Calculated properties

Formula & Space group & Theory & Result \\
\hline
MgTiN$_2$ & Pmmn & DFT-r2SCAN & ρ 3.454 g/cm^3; ⟨d$_{NN}$⟩ 1.931 Å; a-axis length 3.381 Å; cell parameter along the b axis 3.811 Å; c-axis lattice parameter 7.476 Å; average distance from the Mg site to the atoms in its nearest-neighbour shell 2.036 Å \\
In$_3$Al$_2$GaN$_6$ & C2/m & DFT-PBEsol & ρ 7.206 g/cm^3; ⟨d$_{NN}$⟩ 2.141 Å; a-axis length 5.364 Å; cell parameter along the b axis 9.286 Å; c-axis lattice parameter 5.414 Å; β (conventional cell) 109.3 deg \\
SrPbSe$_2$ & R$\bar{3}$m & DFT-r2SCAN & ρ 6.184 g/cm^3; ⟨d$_{NN}$⟩ 3.121 Å; a-axis length 4.410 Å; c-axis lattice parameter 21.66 Å; mean distance between the strontium site and the 6 closest atoms 3.121 Å \\
KBa2InBr6 & R3 & DFT-r2SCAN & ρ 3.533 g/cm^3; ⟨d$_{NN}$⟩ 3.224 Å; a-axis length 8.354 Å; c-axis lattice parameter 21.18 Å; mean distance between the barium site and the 6 closest atoms 3.226 Å \\
SnSeTe & P-3m1 & rVV10 & ρ 6.150 g/cm^3; ⟨d$_{NN}$⟩ 2.958 Å; a-axis length 4.251 Å; c-axis lattice parameter 11.23 Å; mean distance between the tin site and the 6 closest atoms 2.989 Å \\
CaPdTe & P$\bar{6}$m2 & DFT-PBEsol & ρ 6.390 g/cm^3; ⟨d$_{NN}$⟩ 2.832 Å; a-axis length 4.501 Å; c-axis lattice parameter 4.060 Å; mean distance between the calcium site and the 12 closest atoms 3.298 Å \\
Sc$_2$GaN$_3$ & Pmmm & DFT-HSE06 & ρ 5.203 g/cm^3; ⟨d$_{NN}$⟩ 2.182 Å; a-axis length 3.115 Å; cell parameter along the b axis 4.441 Å; c-axis lattice parameter 9.303 Å; mean distance between the gallium site and the 6 closest atoms 2.192 Å \\
CaMg$_2$In$_2$N$_4$ & Cm & DFT-r2SCAN & ρ 4.795 g/cm^3; ⟨d$_{NN}$⟩ 2.128 Å; a-axis length 11.63 Å; cell parameter along the b axis 3.495 Å; c-axis lattice parameter 8.428 Å; β (conventional cell) 130.8 deg \\